First-principles data

| Crystal | Space group | System | lab value | Functional | Remark | Result |
|---|---|---|---|---|---|---|
| AlAg$_{2}$BO$_{4}$ | I$\bar{4}$, #82 | (101) surface plane, Ag termination above O and, on the other side, BO termination above O | - | r2SCAN meta-GGA | - | surface energy averaged over both terminations 0.61 J m⁻²; filled surface-state position with respect to the VB maximum 0.22 eV; surface LUMO depth below the bulk conduction band minimum 0.30 eV; mean surface stress (f$_{xx}$ + f$_{yy}$)/2 (tension positive) 0.3 N/m |
| TaFe2 | P63/mmc | dilute V solute | - | r2SCAN meta-GGA | it replaces Fe; with a chemical potential of -0.05 eV for the replaced atom | solution enthalpy referenced to the pure solute element -0.32 eV |
| V$_{2}$CrS$_{4}$ | C2/m, #12 | (110) surface plane, S termination above V | - | r2SCAN meta-GGA | - | γ$_{surf}$ 0.93 J m⁻² |
| AgCsO | I4/mmm, #139 | N substituting for O, in the growth regime where the defect forms most readily | - | r2SCAN+rVV10 with HSE06 band edges | - | ΔH$_{f}$ (E$_{F}$ = E$_{VBM}$ + E$_{g}$/2) 3.46 eV |
| diamond cubic Si | Fd-3m | Au on Si's site next to interstitial H | - | HSE06 hybrid DFT | - | (+/0) thermodynamic transition level above the valence band edge 0.20 eV; (+/0) thermodynamic transition level below the conduction band edge 0.94 eV; (0/-) thermodynamic transition level above the valence band edge 0.64 eV; (0/-) thermodynamic transition level below the conduction band edge 0.51 eV; (-/2-) thermodynamic transition level above the valence band edge 1.00 eV; (-/2-) thermodynamic transition level below the conduction band edge 0.15 eV |
| GaLa$_{2}$N$_{3}$ | C2/c, #15 | neutral Ga vacancy, Ga-rich growth conditions | - | r2SCAN meta-GGA | - | E$_{f}$ (unrelaxed) 6.73 eV; ΔM$_{tot}$ 1 Bohr magnetons |
| 2H-tungsten disulfide | P6$_{3}$/mmc, #194 | Mo substituting for W neighboring O substituting for S | - | HSE06 hybrid DFT | - | net magnetic moment of the defect with charge 0 0 Bohr magnetons |
| alpha-Fe2O3 | R-3c | (0001) surface, ending in Fe over 3 O, from the bulk band edges | Fe2O3 (α, R-3c): electron affinity = 4.5 eV | r2SCAN+U | - | E$_{vac}$ − E$_{CBM}$ 2.93 eV |
| RbZn$_{4}$B$_{3}$O$_{9}$ | P2/c, #13 | Be substituting for B, Wyck. 2f, x/a = 0.5, y/b = 0.65, z/c = 0.25 | - | r2SCAN with HSE06 band edges | further charges may be stable | number of unpaired spins in charge state 0 1; number of unpaired spins in charge state -1 0.00 |
| Sb$_{2}$F$_{7}$ | P2$_{1}$/m, #11 | F vacancy, 2e position (0.85, 0.25, 0.79), grown under conditions most conducive to this defect | - | r2SCAN+rVV10 with HSE06 band edges | further charges may be stable; From another starting structure this defect rearranged the whole cell, so a lower form exists, its energies are upper limits, and its levels may be wrong | E$_{form}$ at the VBM (q = +1) -1.73 eV |
| EuAuAs | P63/mmc | (10-10) surface, ending in AuAs over 2 Eu | - | r2SCAN meta-GGA | - | site-projected magnetic moment of the outermost Eu atoms 6.77 Bohr magnetons |
| silicon ditelluride (SiTe$_{2}$) | Ibam, #72 | (110) surface plane, Te termination above Te and 2 Si, from the bulk band edges | - | r2SCAN+rVV10 | - | ionisation energy 5.15 eV |
| TlAuNa$_{4}$ | Fmmm, #69 | (001) surface plane, half a plane of Na termination above Na | - | r2SCAN meta-GGA | - | work function φ 2.62 eV |
| wurtzite aluminum arsenide | P6$_{3}$mc, #186 | Si substituting for Al, in the growth regime where the defect forms most readily | - | r2SCAN with HSE06 band edges | - | ΔH$_{f}$ (E$_{F}$ = E$_{VBM}$ + E$_{g}$/2) 0.59 eV |
| RhBiSe | P2$_{1}$3, #198 | Bi vacancy | - | r2SCAN with HSE06 band edges | - | (2+/+) thermodynamic transition level above the valence band edge 0.06 eV; (2+/+) thermodynamic transition level below the conduction band edge 0.65 eV; (+/0) thermodynamic transition level above the valence band edge 0.46 eV; (+/0) thermodynamic transition level below the conduction band edge 0.24 eV |
| MgCs$_{2}$Cl$_{4}$ | Pnma, #62 | (100) surface plane, Cs termination above half a plane of Cl and Cs, from the bulk band edges | - | HSE06 hybrid DFT | - | E$_{vac}$ − E$_{CBM}$ 0.35 eV |
| chromium arsenide (CrAs) | P6$_{3}$/mmc, #194 | (0001) surface plane, half a plane of As termination above Cr | - | r2SCAN meta-GGA | - | direction-averaged surface stress (tensile positive) 0.5 N/m |
| Rb3BP2 | C2/c | (110) surface, ending in RbP over Rb, from the bulk band edges | - | r2SCAN+rVV10 | - | E$_{vac}$ − E$_{CBM}$ 0.94 eV |
| AlGaZn$_{3}$Se$_{6}$ | R3, #146 | - | - | r2SCAN with HSE06 band edges | - | p-type doping limit above the VBM 0.69 eV; n-type doping limit below the CBM 0.88 eV |
| InPAs (As content 51.1%) | F$\bar{4}$3m, #216 | randomly mixed alloy | - | r2SCAN+rVV10 | - | mixing energy 3.9 meV atom⁻¹; regular-solution coefficient of the mixing energy 0.031 eV per shared site; D$_{calc}$ 5.21 g/cc; departure of the cell volume from Vegard's law (positive if larger) -0.1 % |
| Ca$_{2}$Mg(PO$_{4}$)$_{2}$·2H$_{2}$O | P$\bar{1}$, #2 | Li substituting for Ca, in the growth regime where the defect forms most readily | - | r2SCAN with HSE06 band edges | further charges may be stable | E$_{form}$ at the VBM (q = 0) 1.41 eV; E$_{form}$ at the VBM (q = -1) 3.23 eV |
| Ag$_{2}$GeS$_{3}$ | Cmc2$_{1}$, #36 | P substituting for S, position 4a, x/a = 0, y/b = 0.36, z/c = 0.83 | - | r2SCAN with HSE06 band edges | further charges may be stable | number of unpaired spins in charge state +1 0.00; number of unpaired spins in charge state 0 1; number of unpaired spins in charge state -1 0.00 |
| SnCdAg$_{2}$Te$_{4}$ | I$\bar{4}$2m, #121 | (001) surface plane, half a plane of Ag termination above 2 Te | - | r2SCAN+rVV10 | - | computed surface electronic gap 0.15 eV |
| CaCu3Mn3TiO12 | Im-3 | random alloy | - | HSE06 hybrid DFT | - | computed bandgap energy 1.45 eV |
| neodymium formate (Nd(HCO$_{2}$)$_{3}$) | R3m, #160 | (11$\bar{2}$0) surface plane, O termination above H, C and O | - | r2SCAN meta-GGA | - | O surface-atom displacement along the outward normal, referenced to the slab center -0.83 Å |
| monazite-type strontium selenate | - | N substituting for O, 4e site (0.33, 0.61, 0.02), in equilibrium with the decomposition products of the host | - | r2SCAN with HSE06 band edges | further charges may be stable | ΔH$_{f}$ (E$_{F}$ = E$_{VBM}$ + E$_{g}$/2) 4.53 eV |
| Ga$_{2}$Co$_{3}$Ge | Cmmm, #65 | Rh at infinite dilution | - | r2SCAN meta-GGA | it replaces Co; with a chemical potential of -0.14 eV for the replaced atom | solution enthalpy referenced to the pure solute element -0.96 eV |
| CsSbSe$_{2}$ | P2$_{1}$/c, #14 | (010) surface plane, half a plane of Se termination above Sb, Se, Cs, Cs, Se, Sb, 2 Se and Sb | - | r2SCAN+rVV10 | - | Se surface-atom displacement along the outward normal, referenced to the slab center -0.10 Å |
| hexagonal zinc sulfide | - | Zn vacancy, in the growth regime where the defect forms most readily | - | r2SCAN with HSE06 band edges | further charges may be stable | ΔH$_{f}$ (E$_{F}$ = E$_{VBM}$ + E$_{g}$/2) 1.08 eV |
| Nb3Au2 | I4/mmm | (101) surface, ending in half a plane of Au over Nb and Au and, on the other side, ending in half a plane of Au over Nb and Nb | - | r2SCAN meta-GGA | - | surface energy averaged over both terminations 2.18 J m⁻²; mean surface stress (f$_{xx}$ + f$_{yy}$)/2 (tension positive) 1.8 N/m |
| SnAg$_{3}$P$_{7}$ | P2$_{1}$/m, #11 | (001) surface plane, 3 Ag termination above 3 P, from the bulk band edges | - | r2SCAN meta-GGA | - | E$_{vac}$ − E$_{CBM}$ 3.95 eV |
| Ni$_{4}$VP$_{16}$ | C2/c, #15 | (001) surface plane, V termination above P and, on the other side, P termination above P and P | - | r2SCAN meta-GGA | - | surface energy averaged over both terminations 1.11 J m⁻²; mean surface stress (f$_{xx}$ + f$_{yy}$)/2 (tension positive) 0.7 N/m |